First-principles data

Within DFT-LDA, GeSi5 (Imm2) (at 4 GPa) is found to have a calculated bandgap of 0.43 eV.
Fe3CoPt3Ni5 (Pmm2) was studied in DFT-LDA, where its magnetic moment equals 1.23 Bohr magnetons per atom.